Simulation summary

| Crystal | Space group | Functional | Result |
|---|---|---|---|
| NVZr | #156 | hybrid DFT (HSE06) | C13 119.6 GPa; C33 406.6 GPa; C44 66.08 GPa; Hill-averaged Poisson ratio 0.321; longitudinal sound velocity vl (polycrystalline) 7.023 km s⁻¹; shear sound speed (polycrystalline) 3.605 km s⁻¹ |
| Ni2PtTi | #123 | DFT (PBEsol) | C13 171.6 GPa; C33 346.0 GPa; C44 150.8 GPa; isotropically averaged Drude plasma energy 2.609 eV; ħω_p,ab 2.709 eV; intraband plasma frequency ωp (E ∥ c) 2.396 eV |
| AgEuFS | #129 | DFT (r2SCAN) | C13 49.94 GPa; C33 90.56 GPa; C44 29.18 GPa; highest spin magnetic moment among all atomic sites 6.769 μ_B; Hill-averaged Poisson ratio 0.306; longitudinal sound velocity vl (polycrystalline) 3.945 km s⁻¹ |
| BSiPN4 | R3 | PBEsol+D3 | C13 103.5 GPa; C33 344.2 GPa; C44 28.98 GPa; Hill-averaged Poisson ratio 0.328; longitudinal sound velocity vl (polycrystalline) 11.12 km s⁻¹; shear sound speed (polycrystalline) 5.627 km s⁻¹ |